Simulation summary

With Meep, on r²SCAN, we obtain for tetragonal TaHfCN (P4/mmm) a wire-grid polarization extinction ratio (PER) at 193 nm of 28.8 dB and a WGP transmittance T at λ = 193 nm of 27 %.
Calculations on tetragonal Ta2NiO6 (P4_2/mnm) with Meep, on r²SCAN+U with the gap of HSE06 yield a wire-grid polarization extinction ratio (PER) at 193 nm of 36.2 dB and a WGP transmittance T at λ = 193 nm of 25 %.
With Meep, on r²SCAN+rVV10 with the gap of HSE06, we obtain for monoclinic In2HgSe3Br2 (C2) a wire-grid polarization extinction ratio (PER) at 193 nm of 36.7 dB and a WGP transmittance T at λ = 193 nm of 26 %.
With Meep, on r²SCAN with the gap of HSE06, we obtain for NaLiYScSeS3 (R3m) a wire-grid polarization extinction ratio (PER) at 193 nm of 56.5 dB and a WGP transmittance T at λ = 193 nm of 28 %.
Calculations on monoclinic MoPb3O6 (P2_1/m) with Meep, on r²SCAN with the gap of HSE06 yield a wire-grid polarization extinction ratio (PER) at 193 nm of 36.8 dB and a WGP transmittance T at λ = 193 nm of 26 %.